Simulation summary

1. tetragonal Ti4Nb7Mo (I4/mmm, tetragonal): BEEF-vdW average DOS within approximately ±0.4 eV of the Fermi level 1.621 states/eV per atom
2. orthorhombic CuPt4 (Fmmm, orthorhombic): mTASK average DOS within approximately ±0.4 eV of the Fermi level 1.183 states/eV per atom
3. orthorhombic CdCu2O3 (Pmmn, orthorhombic): DFT-LDA (remark: doubtful: a missing or small moment may come from starting with too little spin, or none) average DOS within approximately ±0.4 eV of the Fermi level 0.282 states/eV per atom
4. tetragonal PtZn2Al (P4/mmm, tetragonal): optB88-vdW average DOS within approximately ±0.4 eV of the Fermi level 0.256 states/eV per atom
5. tetragonal Zr2N (P4_2/mnm, tetragonal): DFT-LDA average DOS within approximately ±0.4 eV of the Fermi level 0.541 states/eV per atom
6. monoclinic NbAg2Au2 (Cm, monoclinic): r²SCAN+SOC average DOS within approximately ±0.4 eV of the Fermi level 0.690 states/eV per atom, mixing energy relative to NbAu4 and NbAg4 in the I4/m structure -63.25 meV per atom
7. triclinic YZr4O9 (P1, triclinic), pressure: 2.5 GPa: DFT (PBEsol) average DOS within approximately ±0.4 eV of the Fermi level 0.289 states/eV per atom
8. Ti5CrSe6 (P-31m): DFT-LDA average DOS within approximately ±0.4 eV of the Fermi level 0.828 states/eV per atom, DOS spin polarization near E_F 11.99 %, largest atomic spin magnetic moment 1.846 Bohr magnetons